Mg9Si5 in R-3c by r²SCAN => number of 3p electrons per silicon atom in filled states 4.2, occupied Si 3p band centre relative to E_F -2.84 eV
intermetallic FeNi₄ in I4/m by r²SCAN => number of 3d electrons per iron atom in filled states 6.6, occupied Fe 3d band centre relative to E_F -3.49 eV, number of 3d electrons per nickel atom in filled states 8.8, occupied Ni 3d band centre relative to E_F -2.38 eV